DFT results

Compound, Space group, Case, Theory, Average nearest-neighbor distance ⟨dNN⟩ [angstrom], Film thickness (nucleus to nucleus) [angstrom], Minimum interatomic distance [angstrom]
Ti2VSi6, C222, "(001) surface, 6.5 Å film", r2SCAN meta-GGA, 2.517, 4.377, 2.490
GaAl₂N₃(100) slab, C2/m, 18.5 Å thick, HSE06 hybrid DFT, 2.022, 16.39, 1.977